With PW91, we obtain for the (11-20) face of InGaAlSb3 (indium gallium aluminum antimonide) [P3m1] (8.9 Å film) a VBM depth below vacuum of 4.71 eV.